P substituting for Al at the (211) twin boundary in θ-CuAl2, one solute atom per 0.74 nm² by RPBE (remark: not checked against measurements; the solute relaxes over 1 Å off that site) => segregation energy at the most stable site, relative to a substitutional site in bulk CuAl₂ (negative = favorable segregation) -0.29 eV